Task: estimate the GGA-PBE result for a sheet of HfS₂ (+2.25% in-plane biaxial strain).
Answer: harmonic average of the effective mass of holes over crystal directions 0.269 m0, energy relative to the unstrained structure 10.70 meV/atom and avg. in-plane σ2D (tension > 0) 1.963 N/m

Q: What does PBE+D3(BJ) give for Zn5SSe4 (R3m) (+1% biaxial strain in the (0001) plane)?
A: The harmonic average of the effective mass of holes over crystal directions is 0.262 m0.

Task: estimate the vdW-DF-cx result for K₃LaCl₆ (Fm3̄m, No. 225) (remark: doubtful).
Answer: harmonic average of the effective mass of holes over crystal directions 2.622 m0

Task: estimate the r2SCAN meta-GGA result for GaAl₃O₆ (R3, No. 146) (constrained to the ScAl₃O₆ lattice).
Answer: harmonic average of the effective mass of holes over crystal directions 1.871 m0

Task: estimate the DFT-LDA result for HfSi₃O₈ (P2, No. 3) (+1.5% equibiaxial strain in (001), other strain components zero) (remark: doubtful).
Answer: harmonic average of the effective mass of holes over crystal directions 2.071 m0

Task: estimate the GGA-PBE result for TlInSeTe (Ima2, No. 46) (biaxially strained by -1% in the (010) plane).
Answer: harmonic average of the effective mass of holes over crystal directions 0.329 m0, energy relative to the unstrained structure 0.896 meV/atom and average in-plane stress (tensile positive) -0.448 GPa

Q: What does r2SCAN meta-GGA give for AgCd₂CCl (P4/mmm, No. 123)?
A: The harmonic average of the effective mass of holes over crystal directions is 0.449 m0.

Task: estimate the r2SCAN meta-GGA result for AlGa₃P₄ (P4̄3m, No. 215) (biaxially strained by -1.2% in the (001) plane).
Answer: harmonic average of the effective mass of holes over crystal directions 0.264 m0, energy relative to the unstrained structure 2.799 meV/atom and average in-plane stress (tensile positive) -1.823 GPa

In experiments on unstrained TiO2 (anatase, I41/amd), the hole mass is 0.8 m_e (298 K).
Q: What does GGA-PBEsol give for TiO₂(B) (C2/m, No. 12) (biaxially strained by +2.4% in the (001) plane) (remark: doubtful)?
A: The harmonic average of the effective mass of holes over crystal directions is 4.123 m0.

Q: What does GFN1-xTB (tight binding) give for SnSi5Ge6 (P-4m2) (+1.12% shear strain between [110] and [001]) (remark: doubtful: the gap is so narrow that the bands may be inverted)?
A: The harmonic average of the effective mass of holes over crystal directions is 0.161 m0.

Task: estimate the PBE+D3 result for Na2CO3 (C2/m) (remark: doubtful).
Answer: harmonic average of the effective mass of holes over crystal directions 3.040 m0

Task: estimate the GGA-PBE result for GaTaC₂ (P6₃mc, No. 186).
Answer: harmonic average of the effective mass of holes over crystal directions 3.148 m0, G_VRH 61.66 GPa, Hill Young's modulus EH 163.4 GPa, c11 274.3 GPa and c12 129.2 GPa